At the DFT-LDA level, CsCl-type cobalt monosilicide (Pm-3m) (ε_[001] = +0.5%, uniaxial) shows a volume of 10 Å³ per atom. At the GGA-PBEsol level, Cs4Ca2TeS3 (Cm) shows an energy of formation of -1.4 eV per atom. According to GGA-PBEsol, Al2AuAgO4 (P-6m2) (at p = 5 GPa) (remark: without LO-TO splitting) has a top optical phonon of 798 cm⁻¹. According to GGA-PBEsol, Ba2MgSe2I2 (I4/mmm) has an energy of formation of -1.8 eV per atom. According to HSE, Co3FeCa2Si2P2 (C2) (biaxial ε∥ = -1.2%, (001) plane) has a volume of 14 Å³ per atom. At the GGA-PBEsol level, Hf3Cu (P4/mmm) (on the lattice of Hf3Pd) (remark: without LO-TO splitting) shows a top optical phonon of 154 cm⁻¹. At the SevenNet-0 (machine-learned potential) level, In2ZnTe2Se2 (C2) shows a shear modulus (Hill average) of 11.24 GPa, a Young's modulus (Hill average) of 29.34 GPa, a Poisson's ratio (Hill average) of 0.305, a longitudinal speed of sound in a polycrystal of 2.757 km/s, a transverse speed of sound in a polycrystal of 1.460 km/s and an elastic Debye temperature of 153.3 K. According to HSE, ZnCdBe2Se4 (R3m) has a mean electron mass of 0.18 electron masses.